Computed values

Q: What does harmonic transition-state theory on rev-vdW-DF2 give for the reaction Ru(C2H5)(Cp)* → Ru(Cp)* + C2H5* on Ru(10-11) (remark: this method missed its lab check on barriers; the barrier may be too low, as DFT didn't follow the whole path; the barrier may be far too high, as the path may not begin at the reactant's lowest pose)?
A: The log10 of the reverse reaction rate per site in s⁻¹ at unit coverages and 300 °C is 3.9.